formula  space group  system  method  remark  result
Bi2ScSbTe6  -  Pb dopant on a Bi site (Pb(Bi)) (site 2 of 2) in a sheet, 1 in 4  WC  doubtful  work function 5.05 eV
In2GaAlN4  P3m1  neutral Ga vacancy, 32-atom cell  revTPSS  -  calculated widest gap near the Fermi level 0.336 eV; calculated gap between filled and empty levels 0.109 eV
ordered Sc0.8Ga0.2N  R-3m  neutral Ga vacancy (V(Ga)), 40-atom cell  DFT-LDA  doubtful: the moment doesn't fit the electron count, so bands are partly filled on this k-mesh  net spin moment of the cell 1.133 μB; largest spin moment on one atom 0.113 μB
ordered W0.5Mo0.5Al3  P-1  -  EAM (force field)  doubtful: it relaxed to a cell whose proportions differ from the given one's by over 8%  volume 16.8 Å³ per atom